Y$_{6}$AuCd in Pm$\bar{3}$, at 6 GPa by DFT-PBEsol -> average DOS within approximately ±0.2 eV of the Fermi level 1.417 states/eV per atom
Lu2In3Ga3 in Pmm2 by DFT-PBE -> mean atomic volume 21.6 Å^3/atom
La$_{2}$ScAlO$_{6}$ in P4/mmm, fixed La$_{2}$FeAlO$_{6}$ cell by DFT-PBEsol -> mean nearest-neighbour distance 2.010 Å, mean Sc-site bond distance (CN = 6) 1.929 Å
BaPbZr$_{2}$O$_{6}$ in I4mm, (001) in-plane biaxial strain of +1.6%, no out-of-plane cell relaxation by PET-OMAD-S (machine-learned potential) -> E(ε) − E(0) 7.430 meV atom⁻¹, average in-plane stress (σ$_{xx}$ + σ$_{yy}$)/2 (tensile > 0) 4.919 GPa